First-principles data

crystal & system & method & remark & enthalpy of mixing from the two-dimensional end members HfS$_2$ and HfSe$_2$ of the same structure type [meV atom⁻¹] \\
\hline
Hf$_2$SeS$_3$ & free-standing 2D crystal & TPSS & doubtful: it includes the strain energy of another functional's geometry & 0.436 \\
Hf$_2$Se$_3$S & free-standing 2D crystal & TPSS & doubtful: it includes the strain energy of another functional's geometry & 0.458 \\